We ran hybrid DFT (HSE06) on BAl3N2As2 [Cm] and found that its calculated electronic band gap is 0.53 eV.

We ran hybrid DFT (HSE06) on Sr2Nb2O7 [C2/m] and found that its calculated electronic band gap is 5.68 eV. Experimentally, Sr2Nb2O7 (layered perovskite, Cmc21) has a band gap of 4.0 eV.

We ran DFT (LDA) on CaMgGe(0 0 1) surface [Pnma] (16.6 Å thick film) (remark: doubtful: the gap is so narrow that the bands may be crossed or inverted) and found that its calculated electronic band gap is 0.03 eV.

When Ru2CuAl3 [Pmma] is calculated with hybrid DFT (HSE06), the calculated electronic band gap is 0.00 eV.